Computed values

Ag$_{2}$BaGeSSe$_{3}$ in Cm, #8 by SCAN (remark: doubtful: it includes the strain energy of another functional's geometry) -> E$_{f}$ -0.83 eV atom⁻¹
FeRhPdGa in F-43m by OFR2 -> E$_{f}$ -0.35 eV atom⁻¹
Ag$_{2}$PbGeO$_{4}$ in I222, #23 by LDA (remark: doubtful: it includes the strain energy of another functional's geometry) -> E$_{f}$ -1.05 eV atom⁻¹
Pb$_{3}$Ge$_{2}$SSe$_{4}$ in R3m, #160 by PET-OMat-S (machine-learned potential) -> E$_{f}$ -0.40 eV atom⁻¹
Cs$_{2}$SH$_{2}$Br$_{4}$ in I4/mmm, #139 by PET-MAD-S 1.6 (machine-learned potential) -> E$_{f}$ -0.65 eV atom⁻¹
Hf3Fe2Cu in P4/mmm by GGA-PBEsol -> E$_{f}$ -0.28 eV atom⁻¹
MgCdS$_{2}$ in I$\bar{4}$2d, #122 by GGA-PBEsol -> E$_{f}$ -1.02 eV atom⁻¹
CaBa$_{4}$O$_{5}$ in I4/m, #87 by PBEsol+D3 -> E$_{f}$ -2.94 eV atom⁻¹
PtNb2S4Se2 in C2/m by rVV10 -> E$_{f}$ -0.86 eV atom⁻¹
AlCuLa in P$\bar{6}$m2, #187 by RPA@r²SCAN -> E$_{f}$ -0.31 eV atom⁻¹
In3AlN3Sb in P3m1 by rMS-RPBEl (remark: doubtful: it includes the strain energy of another functional's geometry) -> E$_{f}$ -0.03 eV atom⁻¹
C9H7N3OTe in P-1 by r²SCAN+D3(BJ) -> E$_{f}$ -0.08 eV atom⁻¹
MoZr$_{3}$CN$_{3}$ in P4/mmm, #123 by r²SCAN -> E$_{f}$ -1.34 eV atom⁻¹
Zn$_{6}$STe$_{5}$ in P3m1, #156 by HSE -> E$_{f}$ -0.62 eV atom⁻¹
ZrMoSeTe$_{3}$ in P3m1, #156 by SevenNet-l3i5 (machine-learned potential) (remark: doubtful: it includes the strain energy of another functional's geometry) -> E$_{f}$ -0.65 eV atom⁻¹
InSbTe$_{2}$ in Fd$\bar{3}$m, #227 by PET-OMAD-S (machine-learned potential) -> E$_{f}$ -0.17 eV atom⁻¹
L12 PtFe$_{3}$ in Pm$\bar{3}$m, #221 by GGA-PBEsol -> E$_{f}$ -0.04 eV atom⁻¹
In3S4 in Fd-3m by GGA-PBEsol -> E$_{f}$ -0.54 eV atom⁻¹
ZnTl$_{2}$F$_{4}$ in I4/mmm, #139 by WC (remark: doubtful: it includes the strain energy of another functional's geometry) -> E$_{f}$ -1.93 eV atom⁻¹
CdZr3C2 in P63/mmc by GGA-PBEsol -> E$_{f}$ -0.75 eV atom⁻¹
AlCr$_{3}$FeZnSe$_{8}$ in R3m, #160 by GGA-PBEsol (remark: not the ground state) -> E$_{f}$ -0.50 eV atom⁻¹
NaAcPb2S4 in Cmme by PET-OMat-S+D3(BJ) (machine-learned potential) -> E$_{f}$ -1.24 eV atom⁻¹
In5GaP2As4 in P4mm by GGA-PBEsol -> E$_{f}$ -0.02 eV atom⁻¹
La2CoAg in R-3m by GGA-PBEsol -> E$_{f}$ -0.06 eV atom⁻¹